Relaxed structures from a DFT study of interstitial La at the 90° Shockley partial in Si (Fd-3m)

They can include metastable forms and reference structures, such as a clean host or a free molecule. Learned potentials proposed many of the starting structures, and made any amorphous part.

The defect in the dipole's cell (LaSi576, charge +3), relaxed in r2SCAN:
577
Lattice="18.8433 -18.9121 -0.0004 21.0148 18.9121 -0.0003 0 0 15.3992" pbc="T T T"
Si 16.458 -12.978 0.028
Si 23.09 -12.976 0.038
Si 18.674 -12.194 0.028
Si 25.263 -12.136 0.038
Si 11.923 -9.85 0.023
Si 7.471 -6.652 0.043
Si 9.701 -5.789 0.04
Si 30.669 3.436 0.036
Si 30.696 5.836 0.027
Si 32.935 6.662 0.026
Si 26.246 9.063 0.001
Si 28.484 9.863 0.028
Si 15.184 12.137 0.024
Si 21.765 12.202 0.022
Si 23.976 12.997 0.035
Si 21.022 -16.142 0.076
Si 16.571 -15.332 0.061
Si 9.693 -3.374 0.06
Si 31.933 -2.835 0.123
Si 5.08 -2.747 0.09
Si 38.163 -0.4 0.054
Si 2.519 0.414 0.145
Si 35.37 2.772 0.051
Si 8.642 2.897 0.124
Si 4.353 3.582 0.087
Si 23.887 15.355 0.065
Si 19.473 16.143 0.051
Si 4.764 -0.39 0.235
Si 9.091 0.62 0.522
Si 32.539 -0.598 0.662
Si 11.355 0.629 1.424
Si 34.915 -0.523 1.554
Si 15.73 -0.398 1.697
Si 24.633 0.41 1.731
Si 13.139 -3.476 1.822
Si 19.874 -3.55 1.84
Si 26.416 -3.549 1.844
Si 15.437 -2.744 1.824
Si 22.107 -2.739 1.838
Si 22.377 -0.389 1.774
Si 28.913 -0.448 1.78
Si 17.989 0.392 1.767
Si 18.269 2.74 1.827
Si 24.939 2.754 1.847
Si 11.768 2.911 1.786
Si 20.503 3.547 1.843
Si 13.981 3.595 1.81
Si 15.274 -12.256 1.944
Si 15.264 -9.87 1.918
Si 21.942 -9.836 1.918
Si 28.504 -9.802 1.876
Si 17.501 -9.075 1.912
Si 10.805 -9.03 1.949
Si 24.139 -9.026 1.915
Si 30.71 -6.793 1.872
Si 17.537 -6.707 1.876
Si 24.156 -6.68 1.883
Si 13.077 -5.857 1.875
Si 19.77 -5.91 1.875
Si 26.366 -5.898 1.87
Si 35.091 -2.94 1.897
Si 28.629 -2.798 1.852
Si 27.232 3.5 1.858
Si 34.046 5.815 1.948
Si 14.043 5.934 1.852
Si 20.619 5.905 1.876
Si 27.315 5.877 1.896
Si 16.251 6.693 1.876
Si 22.85 6.7 1.887
Si 9.678 6.795 1.864
Si 16.281 9.035 1.915
Si 22.894 9.062 1.918
Si 11.887 9.8 1.874
Si 18.476 9.839 1.918
Si 25.123 9.85 1.929
Si 18.458 12.194 1.948
Si 17.713 -16.128 1.985
Si 19.909 -15.337 1.994
Si 19.789 -12.984 1.956
Si 21.987 -12.19 1.957
Si 10.821 -6.624 1.952
Si 32.922 -6.084 1.984
Si 6.319 -5.885 1.973
Si 32.819 -3.773 2.048
Si 6.25 -3.514 2.005
Si 8.469 -2.649 2.02
Si 39.095 0.432 2.024
Si 31.712 2.651 2.035
Si 5.438 2.769 2.024
Si 34.065 3.393 1.966
Si 7.565 3.662 2.036
Si 7.5 5.993 1.968
Si 29.572 6.64 1.957
Si 29.597 9.042 1.954
Si 25.109 12.219 1.957
Si 20.655 12.988 1.954
Si 20.563 15.341 1.98
Si 22.754 16.151 1.997
Si 1.468 -0.399 2.068
Si 5.817 0.424 2.189
Si 31.099 0.338 2.277
Si 8.093 -0.312 2.382
Si 12.369 -0.306 3.418
Si 14.659 0.403 3.598
Si 27.758 0.387 3.633
Si 12.021 -2.648 3.739
La 33.475 -1.347 3.743
Si 19.061 -0.405 3.699
Si 25.551 -0.393 3.708
Si 21.312 0.407 3.713
Si 14.986 2.747 3.727
Si 10.768 3.76 3.736
Si 18.623 -9.846 3.841
Si 25.192 -9.846 3.846
Si 14.154 -9.06 3.839
Si 20.839 -9.054 3.838
Si 27.386 -9.091 3.805
Si 27.356 -6.782 3.798
Si 14.186 -6.676 3.802
Si 20.86 -6.698 3.805
Si 29.578 -6.157 3.803
Si 16.438 -5.909 3.796
Si 23.073 -5.896 3.804
Si 29.348 -3.875 3.795
Si 16.535 -3.545 3.755
Si 23.155 -3.543 3.772
Si 18.794 -2.756 3.762
Si 25.368 -2.747 3.77
Si 35.766 0.467 3.838
Si 28.287 2.703 3.826
Si 21.584 2.757 3.767
Si 17.207 3.533 3.756
Si 23.84 3.552 3.777
Si 17.315 5.888 3.796
Si 23.954 5.914 3.81
Si 10.77 6.066 3.779
Si 12.989 6.74 3.78
Si 19.529 6.69 3.805
Si 26.204 6.687 3.825
Si 19.571 9.047 3.837
Si 12.99 9.063 3.804
Si 21.784 9.844 3.847
Si 21.009 -16.152 3.929
Si 16.555 -15.339 3.895
Si 16.443 -12.985 3.872
Si 23.071 -12.998 3.889
Si 18.663 -12.203 3.873
Si 25.242 -12.173 3.888
Si 11.919 -9.865 3.867
Si 7.473 -6.654 3.893
Si 9.703 -5.791 3.888
Si 9.696 -3.375 3.908
Si 5.077 -2.747 3.942
Si 37.994 -0.399 3.919
Si 35.339 2.79 3.886
Si 4.34 3.566 3.938
Si 30.673 5.833 3.915
Si 32.924 6.639 3.879
Si 26.246 9.064 3.852
Si 15.197 9.805 3.852
Si 28.485 9.861 3.88
Si 15.179 12.135 3.91
Si 21.764 12.203 3.877
Si 17.345 12.975 3.883
Si 23.975 12.997 3.886
Si 17.286 15.336 3.925
Si 23.883 15.355 3.919
Si 19.456 16.16 3.909
Si 2.505 0.408 4.009
Si 8.644 2.899 3.973
Si 30.619 3.433 3.961
Si 31.441 -3.132 4.051
Si 4.757 -0.392 4.092
Si 9.097 0.621 4.37
Si 30.883 -0.664 4.532
Si 11.36 0.629 5.272
Si 28.744 -0.646 5.46
Si 15.733 -0.399 5.548
Si 17.992 0.39 5.621
Si 11.769 2.912 5.635
Si 28.505 -9.8 5.73
Si 30.715 -6.795 5.744
Si 17.542 -6.698 5.727
Si 24.117 -6.718 5.738
Si 26.319 -5.964 5.727
Si 13.078 -5.86 5.723
Si 19.773 -5.907 5.727
Si 26.305 -3.633 5.722
Si 13.142 -3.478 5.671
Si 19.871 -3.549 5.695
Si 28.499 -2.956 5.742
Si 15.439 -2.745 5.675
Si 22.101 -2.741 5.7
Si 22.331 -0.388 5.664
Si 24.559 0.426 5.654
Si 18.27 2.738 5.678
Si 24.912 2.765 5.718
Si 20.503 3.545 5.696
Si 27.198 3.527 5.746
Si 13.982 3.596 5.659
Si 14.043 5.934 5.701
Si 20.62 5.903 5.726
Si 16.251 6.69 5.727
Si 22.85 6.699 5.739
Si 9.679 6.797 5.718
Si 11.893 9.8 5.733
Si 17.683 -16.134 5.834
Si 19.887 -15.349 5.841
Si 13.075 -13.029 5.807
Si 19.773 -12.995 5.806
Si 15.305 -12.218 5.797
Si 21.972 -12.206 5.806
Si 21.922 -9.855 5.771
Si 15.279 -9.845 5.768
Si 17.512 -9.062 5.762
Si 24.116 -9.056 5.769
Si 10.806 -9.034 5.796
Si 10.823 -6.627 5.799
Si 32.904 -5.998 5.82
Si 6.321 -5.887 5.822
Si 34.154 3.5 5.836
Si 27.303 5.895 5.762
Si 7.5 5.993 5.819
Si 29.564 6.65 5.831
Si 16.28 9.031 5.77
Si 29.596 9.047 5.813
Si 22.895 9.06 5.768
Si 18.475 9.838 5.764
Si 25.124 9.85 5.78
Si 18.453 12.194 5.8
Si 25.111 12.218 5.806
Si 20.647 12.997 5.802
Si 20.553 15.353 5.838
Si 22.747 16.153 5.847
Si 32.811 -3.655 5.927
Si 6.254 -3.515 5.853
Si 35.005 -2.772 5.898
Si 8.472 -2.65 5.867
Si 1.411 -0.402 5.907
Si 39.006 0.421 5.882
Si 31.907 2.671 5.867
Si 5.441 2.769 5.873
Si 7.567 3.663 5.886
Si 34.709 -0.31 6.03
Si 5.827 0.426 6.034
Si 8.1 -0.311 6.228
Si 32.243 0.321 6.232
Si 12.372 -0.306 7.267
Si 27.924 0.341 7.445
Si 14.662 0.404 7.449
Si 25.657 -0.402 7.534
Si 16.441 -5.906 7.649
Si 29.612 -3.761 7.645
Si 16.535 -3.544 7.609
Si 23.145 -3.54 7.639
Si 18.793 -2.756 7.619
Si 25.355 -2.748 7.642
Si 12.022 -2.648 7.587
Si 19.046 -0.404 7.567
Si 21.287 0.41 7.593
Si 14.984 2.749 7.578
Si 28.352 2.679 7.635
Si 21.577 2.758 7.627
Si 17.207 3.531 7.606
Si 23.83 3.56 7.646
Si 10.768 3.759 7.586
Si 17.315 5.885 7.645
Si 10.771 6.064 7.631
Si 12.99 6.737 7.633
Si 16.451 -12.978 7.729
Si 23.076 -12.991 7.737
Si 18.668 -12.199 7.727
Si 25.248 -12.16 7.738
Si 11.921 -9.853 7.719
Si 18.625 -9.841 7.694
Si 25.21 -9.828 7.697
Si 14.16 -9.053 7.691
Si 20.839 -9.052 7.692
Si 27.408 -9.057 7.659
Si 7.475 -6.651 7.745
Si 14.188 -6.672 7.654
Si 20.86 -6.696 7.66
Si 27.399 -6.739 7.652
Si 29.619 -6.063 7.659
Si 23.071 -5.895 7.662
Si 9.705 -5.791 7.736
Si 23.95 5.919 7.668
Si 19.528 6.69 7.653
Si 26.199 6.696 7.687
Si 32.936 6.657 7.733
Si 19.571 9.047 7.683
Si 12.99 9.057 7.659
Si 26.245 9.07 7.707
Si 15.187 9.828 7.69
Si 21.783 9.845 7.693
Si 28.485 9.865 7.736
Si 15.16 12.165 7.745
Si 21.764 12.205 7.721
Si 17.34 12.975 7.722
Si 23.976 12.998 7.732
Si 21.008 -16.149 7.772
Si 16.562 -15.334 7.76
Si 9.698 -3.375 7.756
Si 5.08 -2.746 7.785
Si 37.977 -0.395 7.826
Si 2.501 0.409 7.832
Si 35.356 2.798 7.78
Si 8.644 2.898 7.824
Si 30.698 3.375 7.786
Si 4.341 3.57 7.784
Si 30.701 5.798 7.75
Si 17.263 15.329 7.805
Si 23.888 15.357 7.764
Si 19.434 16.16 7.762
Si 31.738 -2.879 7.868
Si 4.755 -0.391 7.922
Si 35.737 0.456 7.943
Si 9.102 0.622 8.217
Si 31.307 -0.605 8.289
Si 11.362 0.631 9.121
Si 29.041 -0.61 9.225
Si 15.727 -0.398 9.405
Si 13.139 -3.476 9.522
Si 28.625 -2.895 9.547
Si 15.436 -2.744 9.527
Si 22.38 -0.387 9.506
Si 17.984 0.392 9.483
Si 24.636 0.412 9.484
Si 18.265 2.739 9.532
Si 11.769 2.913 9.486
Si 13.981 3.599 9.511
Si 15.287 -9.835 9.621
Si 21.939 -9.841 9.621
Si 28.509 -9.797 9.581
Si 17.518 -9.053 9.615
Si 10.807 -9.027 9.648
Si 24.134 -9.036 9.618
Si 30.726 -6.789 9.589
Si 17.546 -6.692 9.58
Si 24.148 -6.694 9.588
Si 13.078 -5.857 9.574
Si 19.778 -5.902 9.582
Si 26.355 -5.925 9.575
Si 26.408 -3.589 9.552
Si 19.874 -3.544 9.553
Si 22.104 -2.735 9.562
Si 24.947 2.757 9.557
Si 20.496 3.547 9.551
Si 27.247 3.5 9.571
Si 14.042 5.938 9.555
Si 20.617 5.903 9.576
Si 27.322 5.877 9.6
Si 16.249 6.697 9.57
Si 22.845 6.703 9.592
Si 9.679 6.799 9.568
Si 16.277 9.04 9.606
Si 22.894 9.064 9.617
Si 11.893 9.808 9.583
Si 18.475 9.838 9.607
Si 25.121 9.855 9.631
Si 18.456 12.19 9.638
Si 20.651 12.993 9.646
Si 17.71 -16.133 9.686
Si 19.905 -15.339 9.692
Si 13.085 -13.001 9.663
Si 19.788 -12.986 9.656
Si 15.315 -12.204 9.651
Si 21.984 -12.194 9.657
Si 10.823 -6.623 9.65
Si 32.907 -5.988 9.676
Si 6.32 -5.881 9.67
Si 6.253 -3.511 9.7
Si 34.982 -2.768 9.708
Si 8.473 -2.65 9.715
Si 39.087 0.425 9.719
Si 31.955 2.662 9.739
Si 5.439 2.771 9.72
Si 34.171 3.543 9.696
Si 7.565 3.665 9.735
Si 7.501 5.995 9.669
Si 29.584 6.629 9.667
Si 29.604 9.036 9.657
Si 25.11 12.222 9.654
Si 20.56 15.347 9.676
Si 22.753 16.151 9.688
Si 32.852 -3.657 9.76
Si 1.463 -0.399 9.751
Si 34.617 -0.424 9.819
Si 5.828 0.426 9.87
Si 8.1 -0.311 10.07
Si 32.353 0.331 10.137
Si 12.363 -0.307 11.118
Si 28.065 0.332 11.234
Si 14.651 0.404 11.3
Si 12.018 -2.649 11.438
Si 19.068 -0.402 11.414
Si 25.762 -0.393 11.362
Si 21.324 0.409 11.436
Si 14.982 2.747 11.428
Si 10.767 3.762 11.436
Si 18.636 -9.833 11.543
Si 25.22 -9.817 11.547
Si 14.163 -9.045 11.542
Si 20.851 -9.042 11.541
Si 27.417 -9.041 11.508
Si 14.189 -6.666 11.505
Si 20.877 -6.686 11.509
Si 27.42 -6.721 11.501
Si 29.639 -6.037 11.504
Si 16.442 -5.902 11.499
Si 23.093 -5.881 11.509
Si 29.65 -3.731 11.49
Si 16.534 -3.539 11.46
Si 23.193 -3.526 11.48
Si 18.792 -2.751 11.471
Si 25.419 -2.732 11.472
Si 28.39 2.676 11.48
Si 21.587 2.76 11.471
Si 17.202 3.536 11.456
Si 23.845 3.553 11.481
Si 17.312 5.891 11.492
Si 23.955 5.915 11.511
Si 10.771 6.068 11.482
Si 12.987 6.748 11.486
Si 19.527 6.688 11.5
Si 26.206 6.687 11.523
Si 19.573 9.041 11.525
Si 12.99 9.072 11.513
Si 15.196 9.819 11.536
Si 21.783 9.845 11.542
Si 21.018 -16.145 11.625
Si 16.577 -15.331 11.606
Si 16.464 -12.974 11.577
Si 23.084 -12.984 11.588
Si 18.678 -12.191 11.576
Si 25.255 -12.15 11.588
Si 11.924 -9.841 11.573
Si 7.472 -6.651 11.589
Si 9.703 -5.79 11.587
Si 9.694 -3.374 11.607
Si 5.081 -2.746 11.635
Si 38.045 -0.396 11.633
Si 35.825 0.436 11.591
Si 35.383 2.778 11.605
Si 30.728 3.385 11.633
Si 4.349 3.577 11.636
Si 30.714 5.805 11.603
Si 32.943 6.675 11.585
Si 26.247 9.065 11.551
Si 28.485 9.866 11.575
Si 15.183 12.149 11.576
Si 21.766 12.202 11.566
Si 17.357 12.974 11.562
Si 23.978 12.997 11.581
Si 17.29 15.323 11.585
Si 23.888 15.354 11.61
Si 19.456 16.154 11.599
Si 31.787 -2.885 11.709
Si 2.544 0.416 11.673
Si 8.642 2.901 11.673
Si 4.782 -0.388 11.771
Si 9.09 0.622 12.068
Si 31.4 -0.612 12.198
Si 11.352 0.628 12.972
Si 29.125 -0.58 13.091
Si 15.725 -0.398 13.249
Si 22.424 -0.385 13.349
Si 17.983 0.395 13.32
Si 24.703 0.407 13.318
Si 11.765 2.91 13.335
Si 28.515 -9.784 13.431
Si 30.735 -6.754 13.445
Si 17.552 -6.687 13.428
Si 24.164 -6.682 13.438
Si 13.076 -5.856 13.425
Si 19.784 -5.897 13.427
Si 26.372 -5.906 13.422
Si 26.441 -3.57 13.402
Si 13.137 -3.476 13.374
Si 19.887 -3.539 13.394
Si 28.658 -2.852 13.388
Si 15.433 -2.743 13.377
Si 22.123 -2.73 13.395
Si 18.268 2.743 13.378
Si 24.953 2.757 13.397
Si 27.242 3.502 13.397
Si 13.978 3.594 13.359
Si 20.501 3.551 13.395
Si 14.042 5.932 13.401
Si 20.618 5.908 13.426
Si 27.319 5.878 13.442
Si 16.248 6.692 13.422
Si 22.849 6.701 13.437
Si 9.682 6.809 13.419
Si 11.894 9.833 13.439
Si 17.714 -16.135 13.535
Si 19.908 -15.336 13.545
Si 13.102 -12.991 13.506
Si 19.791 -12.982 13.507
Si 15.327 -12.194 13.497
Si 21.989 -12.188 13.508
Si 15.293 -9.828 13.469
Si 21.945 -9.835 13.471
Si 10.806 -9.025 13.5
Si 17.524 -9.048 13.463
Si 24.142 -9.025 13.468
Si 10.821 -6.621 13.503
Si 32.937 -6.011 13.508
Si 6.319 -5.885 13.52
Si 35.038 -2.78 13.493
Si 34.825 -0.412 13.488
Si 39.15 0.429 13.526
Si 34.202 3.554 13.524
Si 7.505 6.002 13.52
Si 29.573 6.652 13.498
Si 16.28 9.034 13.456
Si 29.598 9.05 13.5
Si 22.894 9.062 13.465
Si 18.482 9.82 13.453
Si 25.123 9.85 13.478
Si 18.47 12.164 13.465
Si 25.109 12.219 13.504
Si 20.657 12.986 13.495
Si 20.569 15.34 13.516
Si 22.761 16.15 13.54
Si 32.919 -3.69 13.574
Si 6.251 -3.514 13.552
Si 8.469 -2.65 13.567
Si 1.505 -0.396 13.584
Si 31.993 2.69 13.594
Si 5.443 2.774 13.572
Si 7.569 3.669 13.586
Si 5.823 0.428 13.734
Si 8.095 -0.311 13.928
Si 32.642 0.397 13.895
Si 12.364 -0.306 14.968
Si 28.135 0.342 15.114
Si 14.654 0.404 15.148
Si 19.06 -0.402 15.247
Si 25.8 -0.394 15.225
Si 16.44 -5.905 15.347
Si 16.536 -3.542 15.306
Si 23.185 -3.525 15.322
Si 18.794 -2.753 15.311
Si 25.409 -2.728 15.307
Si 12.017 -2.648 15.289
Si 21.312 0.409 15.256
Si 36.013 0.481 15.252
Si 14.983 2.748 15.276
Si 28.364 2.698 15.317
Si 21.588 2.759 15.315
Si 17.205 3.535 15.305
Si 23.846 3.553 15.323
Si 10.767 3.757 15.285
Si 17.314 5.891 15.344
Si 10.771 6.061 15.328
Si 12.989 6.736 15.33
Si 18.632 -9.837 15.393
Si 25.236 -9.795 15.396
Si 14.159 -9.051 15.39
Si 20.847 -9.044 15.39
Si 27.437 -9.005 15.357
Si 14.188 -6.67 15.354
Si 20.874 -6.687 15.356
Si 27.455 -6.67 15.351
Si 23.089 -5.881 15.354
Si 29.676 -5.929 15.357
Si 29.717 -3.581 15.356
Si 23.954 5.914 15.358
Si 19.528 6.693 15.355
Si 26.206 6.684 15.371
Si 19.571 9.05 15.385
Si 12.991 9.056 15.352
Si 15.196 9.807 15.391
Si 21.784 9.844 15.394
Si 17.374 12.921 15.396
Si 17.321 15.257 15.356
